Q: What does hybrid DFT (HSE06) give for an oxygen–aluminum defect pair (O_i–Al_La) in hexagonal lanthanum oxide in P-3m1, trigonal (charge +1, spin 1/2, about C1 symmetry, nucleus: O with 1 O at 1.34 Å and 5 La at 2.69 to 3.00 Å, 1.34 Å from the atom with the most spin)?
A: The oxygen-17 hyperfine interaction tensor eigenvalue closest to zero is 23.2 MHz, the ¹⁷O HFC principal value Aii (second largest in magnitude) is 28.0 MHz, the ¹⁷O HFC principal value Aii (greatest in magnitude) is -135 MHz and the core-polarization contribution to the ¹⁷O isotropic hyperfine coupling constant is 42.6 MHz.